Computed values

| Compound | Symmetry | Functional | Remark | Total-energy difference E − E(ordered I-4) [meV atom⁻¹] |
|---|---|---|---|---|
| ordered In0.25Ga0.5Al0.25Sb | Aem2, #39 | optPBE-vdW | - | 1.488 |
| MgBeSnPbP4 | Ama2 | r²SCANh | doubtful: it includes the strain energy of another functional's geometry | 34.26 |